1. BiS3Sc [R3c], uniaxially strained by -1.6% along [1-100]: r2SCAN energy relative to the unstrained cell 1.275 meV/atom, uniaxial stress, positive in tension -1.069 GPa
2. γ-silicon nitride [Fd-3m], uniaxially strained by +0.8% along [001]: LAK energy relative to the unstrained cell 0.743 meV/atom, uniaxial stress, positive in tension 3.659 GPa
3. Mg3ZnO4 [Cmmm], +2% biaxial strain in the (001) plane: r2SCAN energy relative to the unstrained cell 8.480 meV/atom, mean in-plane stress, positive in tension 7.287 GPa
4. HfSn3S3Se5 [P3m1], +1.5% uniaxial strain along [11-20], other dimensions held: SevenNet-0+D3(BJ) (machine-learned potential) energy relative to the unstrained cell 1.564 meV/atom, uniaxial stress, positive in tension 1.371 GPa
5. BeCdSeTe [Pmm2], +1.5% (100) biaxial strain: r²SCAN+D3(BJ) energy relative to the unstrained cell 4.030 meV/atom, mean in-plane stress, positive in tension 1.696 GPa
6. zinc-blende indium nitride, -1.6% (001) biaxial strain: GFN1-xTB (tight binding) energy relative to the unstrained cell 2.965 meV/atom, mean in-plane stress, positive in tension -1.718 GPa
7. In5AlAs2Sb4 [P3m1], +2% biaxial strain in the (0001) plane: r²SCAN+SOC energy relative to the unstrained cell 7.611 meV/atom, mean in-plane stress, positive in tension 1.855 GPa
8. zinc sulfide [P3m1], -1% (11-20) biaxial strain: r2SCAN energy relative to the unstrained cell 1.764 meV/atom, mean in-plane stress, positive in tension -1.451 GPa
9. O6Ru2Sr [P-31m], strained +2.25% in shear between [1-100] and [0001]: HSE06 (remark: doubtful: the cell isn't fully relaxed) energy relative to the unstrained cell 0.467 meV/atom, shear stress 0.411 GPa
10. delafossite CuO2Y [R-3m], -2% (11-20) biaxial strain: PBEsol energy relative to the unstrained cell 10.06 meV/atom, mean in-plane stress, positive in tension -5.410 GPa
11. Cs2H9Mg3Rb [R-3m], uniaxially strained by -2% along [11-20]: PBEsol energy relative to the unstrained cell 0.957 meV/atom, uniaxial stress, positive in tension -0.995 GPa
12. Al3In3NP5 [P3m1], uniaxially strained by +1% along [1-100]: PBEsol energy relative to the unstrained cell 0.592 meV/atom, uniaxial stress, positive in tension 0.975 GPa
13. Nb4Ta3 [I4/mmm], -1.5% (110) biaxial strain: PET-OMat-S (machine-learned potential) energy relative to the unstrained cell 2.716 meV/atom, mean in-plane stress, positive in tension -1.639 GPa
14. GaMg2Si [Amm2], uniaxially strained by -2.25% along [100], zero transverse strain: SevenNet-l3i5 (machine-learned potential) energy relative to the unstrained cell 2.751 meV/atom, uniaxial stress, positive in tension -2.029 GPa
15. GeIn2PbTe2 [Cm], +1% (001) biaxial strain: rVV10 energy relative to the unstrained cell 1.357 meV/atom, mean in-plane stress, positive in tension 0.595 GPa
16. zinc-blende gallium nitride [F-43m], +2% (110) biaxial strain: GFN1-xTB (tight binding) energy relative to the unstrained cell 6.250 meV/atom, mean in-plane stress, positive in tension 3.753 GPa